{"formula": "OH-terminated amorphous HfO2 (6.7 OH nm⁻²)", "case": "reaction C2H3O2* + H2 → AcOH + H* at a full inhibitor layer of acetic acid (bound by AcOH + OH* → C2H3O2* + H2O; 6.7 per nm²), 1.19 nm² cell, gas at 10 Pa", "xc": "transition-state theory on ωB97M-V//r2SCAN+rVV10", "remark": "r2SCAN+rVV10 missed its lab check on layers' densities and losses; an approximate top, which may be no true saddle; an unconfirmed saddle; one patch of a glass that a learned potential made; with estimated vibrations", "Arrhenius activation energy of the reaction from the adsorbed state at 250 °C [eV]": 2.24, "log10 k_fwd (k_fwd in s⁻¹, adsorbed reactant) at 250 °C": -10.0, "base-10 logarithm of the reverse rate coefficient in s⁻¹ at 250 °C": 11.2, "log10 of the reaction probability per impingement at T = 250 °C": -22.9}
{"formula": "amorphous Al2O3 with 7.2 OH per nm²", "case": "reaction [C4H9O3P]H* + MoOCl4 → [C4H9O3P]MoOCl3* + HCl at a full inhibitor layer of butylphosphonic acid (bound by BuPO3H2 + OH* → PC4H10O3* + H2O; 5.4 per nm²), 1.11 nm² cell, gas at 10 Pa", "xc": "transition-state theory on r2SCAN+rVV10", "remark": "not checked against measurements; from a constrained structure, not a true saddle; one patch of a glass that a learned potential made; the reference layer relaxed to a lower form; the slab has a lower form; the true top may be higher; with estimated vibrations", "Arrhenius activation energy of the reaction from the adsorbed state at 400 °C [eV]": 1.21, "log10 of the forward prefactor in s⁻¹ at 400 °C, with the adsorbed state as the initial state": 12.3, "log10 k_fwd (k_fwd in s⁻¹, adsorbed reactant) at 400 °C": 3.2, "log10 of the reaction probability per impingement at T = 400 °C": -10.8}
{"formula": "clean Ru(0001)", "case": "reaction [C5H6O2]H* + Ti(NMe2)4 → [C5H6O2]Ti(NMe2)3* + HNMe2 (Ti(NMe2)4 = tetrakis(dimethylamido)titanium) at a full inhibitor layer of acetylacetone (enol) (bound by Hacac → C5H7O2* + ½ H2; 2.5 per nm²), 1.57 nm² cell, gas at 10 Pa", "xc": "transition-state theory on rev-vdW-DF2//r2SCAN+rVV10", "remark": "not checked against measurements; with estimated vibrations", "Arrhenius activation energy of the reaction from the adsorbed state at 250 °C [eV]": 0.45, "log10 k_fwd (k_fwd in s⁻¹, adsorbed reactant) at 250 °C": 3.8, "base-10 logarithm of the reverse rate coefficient in s⁻¹ at 250 °C": 8.0, "log10 of the reaction probability per impingement at T = 250 °C": -8.6}
{"formula": "clean Cu(111)", "case": "reaction [C5H7O2]* + AlMe2(OiPr) → Me* + [C5H7O2]AlMe(OiPr)* (AlMe2(OiPr) = isopropoxodimethylaluminium) at a full inhibitor layer of acetylacetone (enol) (bound by Hacac → C5H7O2* + ½ H2; 2.7 per nm²), 1.48 nm² cell, gas at 10 Pa", "xc": "transition-state theory on rev-vdW-DF2//r2SCAN+rVV10", "remark": "not checked against measurements; from a constrained structure, not a true saddle; with estimated vibrations", "Arrhenius activation energy of the reaction from the adsorbed state at 250 °C [eV]": 0.10, "log10 k_fwd (k_fwd in s⁻¹, adsorbed reactant) at 250 °C": 12.1, "log10 of the reaction probability per impingement at T = 250 °C": 0.0}
{"formula": "OH-terminated amorphous SiO2 (4.1 OH nm⁻²)", "case": "reaction O-H* + RuCpEt(CO)2 → O-RuEt(CO)2* + CpH (RuCpEt(CO)2 = dicarbonyl(cyclopentadienyl)(ethyl)ruthenium) at a full inhibitor layer of (dimethylamino)trimethylsilane (bound by SiMe3(NMe2) + H* → SiC3H9* + C2H7N; 2.8 per nm²), less one molecule per cell,, 1.45 nm² cell, gas at 10 Pa", "xc": "transition-state theory on r2SCAN+rVV10", "remark": "not checked against measurements; one patch of a glass that a learned potential made; the slab has a lower form; with estimated vibrations", "Arrhenius activation energy of the reaction from the adsorbed state at 250 °C [eV]": 1.57, "log10 of the forward prefactor in s⁻¹ at 250 °C, with the adsorbed state as the initial state": 12.6, "log10 k_fwd (k_fwd in s⁻¹, adsorbed reactant) at 250 °C": -2.6, "base-10 logarithm of the reverse rate coefficient in s⁻¹ at 250 °C": 9.4, "−k_B d ln k_des/d(1/T) of the gaseous product at 250 °C [eV]": 0.90, "log10 of the frequency factor for desorption of the gaseous product in s⁻¹ at 250 °C": 16.6}
{"formula": "amorphous Si3N4 surface with 4.3 NH2 nm⁻² and 4.3 NH nm⁻²", "case": "reaction C3H7Cl2Si* + H2O → C3H8Cl2OSi + H* at a full inhibitor layer of trichloro(propyl)silane (bound by Si(nPr)Cl3 + H* → SiC3H7Cl2* + HCl; 2.6 per nm²), 1.16 nm² cell, gas at 10 Pa", "xc": "transition-state theory on ωB97M-V//r2SCAN+rVV10", "remark": "r2SCAN+rVV10 missed its lab check on layers' densities and losses; a higher saddle may lie on the way; its edge-sharing tetrahedra may be unusually reactive; one patch of a glass that a learned potential made; the slab has a lower form", "Arrhenius activation energy of the reaction from the adsorbed state at 250 °C [eV]": 1.18, "log10 k_fwd (k_fwd in s⁻¹, adsorbed reactant) at 250 °C": -0.2, "base-10 logarithm of the reverse rate coefficient in s⁻¹ at 250 °C": -1.5, "log10 of the reaction probability per impingement at T = 250 °C": -12.8}
{"formula": "clean TiN(100)", "case": "reaction [C4H9S]* + MoOCl4 → Cl* + [C4H9S]MoOCl3 at a full inhibitor layer of butanethiol (bound by BuSH → C4H9S* + ½ H2; 5.6 per nm²), 1.78 nm² cell, gas at 10 Pa", "xc": "transition-state theory on rev-vdW-DF2//r2SCAN+rVV10", "remark": "not checked against measurements; from a constrained structure, not a true saddle; its electronic state is in doubt; the adsorbed precursor is ionized, so this holds only at about one per cell; the products lie above the transition state; the reference layer relaxed to a lower form; the top may be a constrained point on the way into the layer; with estimated vibrations", "Arrhenius activation energy of the reaction from the adsorbed state at 400 °C [eV]": 2.23, "log10 k_fwd (k_fwd in s⁻¹, adsorbed reactant) at 400 °C": -5.8}
{"formula": "clean W(110)", "case": "reaction Mo(cht)(CO)3 → C10H7MoO3* + H* (by C-H scission; Mo(cht)(CO)3 = tricarbonyl(cycloheptatriene)molybdenum) at a full inhibitor layer of bis(dimethylamino)dimethylsilane (bound by SiMe2(NMe2)2 → SiC4H12N* + C2H6N*; 1.3 per nm²), less one molecule per cell,, 1.48 nm² cell, gas at 10 Pa", "xc": "transition-state theory on r2SCAN+rVV10", "remark": "not checked against measurements; with estimated vibrations", "Arrhenius activation energy of the reaction from the adsorbed state at 250 °C [eV]": 0.69, "log10 of the forward prefactor in s⁻¹ at 250 °C, with the adsorbed state as the initial state": 13.1, "log10 k_fwd (k_fwd in s⁻¹, adsorbed reactant) at 250 °C": 6.4, "base-10 logarithm of the reverse rate coefficient in s⁻¹ at 250 °C": 4.6, "log10 of the reaction probability per impingement at T = 250 °C": 0.0}